Simulation summary

At the r²SCAN level, Cr3Al2B4 (#71) shows a mean atomic volume of 9 A^3/atom.